Simulation summary

Crystal, System, Method, Remark, Result
bare Cu(111), "reaction AlH3(NMe3) → AlH3* + NMe3* (AlH3(NMe3) = trihydrido(trimethylamine)aluminium), 0.88 nm² cell, gas at 10 Pa", transition-state theory on optB88-vdW//r²SCAN+rVV10, "r2SCAN+rVV10 missed its lab check on sticking probabilities; the product can fall back, so it assumes a further step that takes 1 s; the saddle may be that of another motion; with estimated vibrations", "log10 of the site-normalized net reaction rate in s⁻¹ at 150 °C, with competing channels neglected -3.0; log10 of the site-normalized net reaction rate in s⁻¹ at 250 °C, with competing channels neglected -2.7; log10 of the site-normalized net reaction rate in s⁻¹ at 350 °C, with competing channels neglected -3.9; log10 of the site-normalized net reaction rate in s⁻¹ at 450 °C, with competing channels neglected -5.2"
clean Mo(110), "reaction Ru(EtCp)2 → C14H17Ru* + H* (by C-H scission; Ru(EtCp)2 = bis(ethylcyclopentadienyl)ruthenium) at a full inhibitor layer of 3-hexyne (bound by hexyne → C6H9* + ½ H2; 3.3 per nm²), 1.54 nm² cell, gas at 10 Pa", transition-state theory on r²SCAN+rVV10, "not checked against measurements; an unconfirmed saddle; assumes that the H is carried off; the inhibitors move aside, over an unknown barrier; with estimated vibrations", "log10 of the site-normalized net reaction rate in s⁻¹ at 150 °C, with competing channels neglected -13.9; log10 of the site-normalized net reaction rate in s⁻¹ at 250 °C, with competing channels neglected -11.5; log10 of the site-normalized net reaction rate in s⁻¹ at 350 °C, with competing channels neglected -9.9"
a-Al2O3 with a surface OH coverage of 7.2 per nm², "reaction O-H* + GaMe3 → O-GaMe2* + CH4 (GaMe3 = trimethylgallium) at a full inhibitor layer of aniline (bound by aniline + OH* → C6H6N* + H2O; 4.5 per nm²), 1.11 nm² cell, gas at 10 Pa", transition-state theory on optB88-vdW//r²SCAN+rVV10, not checked against measurements; one patch of a glass that a learned potential made; the slab has a lower form; with estimated vibrations, "log10 of the site-normalized net reaction rate in s⁻¹ at 150 °C, with competing channels neglected -15.5; log10 of the site-normalized net reaction rate in s⁻¹ at 250 °C, with competing channels neglected -13.2; log10 of the site-normalized net reaction rate in s⁻¹ at 350 °C, with competing channels neglected -11.7"
amorphous Si3N4 with 4.3×10¹⁴ cm⁻² NH2 and 4.3×10¹⁴ cm⁻² NH, "reaction N-H* + RuCp2 → N-Ru(C5H5)* + CpH (RuCp2 = bis(cyclopentadienyl)ruthenium) at a full inhibitor layer of acetylacetone (enol) (bound by Hacac + NH2* → C5H7O2* + NH3; 3.4 per nm²), less one molecule per cell,, 1.16 nm² cell, gas at 10 Pa", transition-state theory on HSE06-D3(BJ)//r²SCAN+rVV10, not checked against measurements; its edge-sharing tetrahedra may be unusually reactive; one patch of a glass that a learned potential made; the slab has a lower form; with estimated vibrations, "log10 of the site-normalized net reaction rate in s⁻¹ at 150 °C, with competing channels neglected -39.8; log10 of the site-normalized net reaction rate in s⁻¹ at 250 °C, with competing channels neglected -32.3; log10 of the site-normalized net reaction rate in s⁻¹ at 350 °C, with competing channels neglected -27.2"
amorphous HfO2 with 6.7 OH per nm², "reaction O-[C5H13O2Si]* + Ru(EtCp)2 → O-Ru(EtCp)* + [C5H13O2Si]EtCp* (Ru(EtCp)2 = bis(ethylcyclopentadienyl)ruthenium) at a full inhibitor layer of trimethoxy(propyl)silane (bound by Si(nPr)(OMe)3 + H* → SiC5H13O2* + CH4O; 2.5 per nm²), less one molecule per cell,, 1.19 nm² cell, gas at 10 Pa", transition-state theory on ωB97M-V//r²SCAN+rVV10, "not checked against measurements; from a constrained structure, not a true saddle; one patch of a glass that a learned potential made; the final products' energy is unknown; with estimated vibrations", "log10 of the site-normalized net reaction rate in s⁻¹ at 150 °C, with competing channels neglected -61.3; log10 of the site-normalized net reaction rate in s⁻¹ at 250 °C, with competing channels neglected -49.9; log10 of the site-normalized net reaction rate in s⁻¹ at 350 °C, with competing channels neglected -42.2"
a-SiO2 with a surface OH coverage of 4.1 per nm², "reaction [C2H3O2]* + TiCl4 → Cl* + [C2H3O2]TiCl3 at a full inhibitor layer of acetic acid (bound by AcOH + OH* → C2H3O2* + H2O; 3.4 per nm²), 1.45 nm² cell, gas at 10 Pa", transition-state theory on rev-vdW-DF2//r²SCAN+rVV10, not checked against measurements; an unconfirmed saddle; one patch of a glass that a learned potential made; the separated products may be too high; the slab has a lower form; with estimated vibrations, "log10 of the site-normalized net reaction rate in s⁻¹ at 150 °C, with competing channels neglected -8.7; log10 of the site-normalized net reaction rate in s⁻¹ at 250 °C, with competing channels neglected -7.2; log10 of the site-normalized net reaction rate in s⁻¹ at 350 °C, with competing channels neglected -6.1"
clean W(110), "reaction [CH3S]* + HfCp(NMe2)3 → NMe2* + [CH3S]Hf(C5H5)(NMe2)2 (HfCp(NMe2)3 = (cyclopentadienyl)tris(dimethylamido)hafnium) at a full inhibitor layer of methanethiol (bound by MeSH → CH3S* + ½ H2; 8.1 per nm²), less one molecule per cell,, 1.48 nm² cell, gas at 10 Pa", transition-state theory on optB88-vdW//r²SCAN+rVV10, "not checked against measurements; from a constrained structure, not a true saddle; the final products' energy is unknown; the reference layer relaxed to a lower form; with estimated vibrations", "log10 of the site-normalized net reaction rate in s⁻¹ at 150 °C, with competing channels neglected -61.9; log10 of the site-normalized net reaction rate in s⁻¹ at 250 °C, with competing channels neglected -51.4; log10 of the site-normalized net reaction rate in s⁻¹ at 350 °C, with competing channels neglected -44.3"
clean Ru(0001), "reaction HfCl4 → HfCl3* + Cl* at a full inhibitor layer of trichloro(propyl)silane (bound by Si(nPr)Cl3 → SiC3H7Cl* + 2 Cl*; 1.3 per nm²), 1.57 nm² cell, gas at 10 Pa", transition-state theory on r²SCAN+rVV10, "not checked against measurements; a higher saddle may lie on the way; the inhibitors move aside, over an unknown barrier; the product can fall back, so it assumes a further step that takes 1 s; with estimated vibrations", "log10 of the site-normalized net reaction rate in s⁻¹ at 150 °C, with competing channels neglected 4.1; log10 of the site-normalized net reaction rate in s⁻¹ at 250 °C, with competing channels neglected 3.9; log10 of the site-normalized net reaction rate in s⁻¹ at 350 °C, with competing channels neglected 3.6"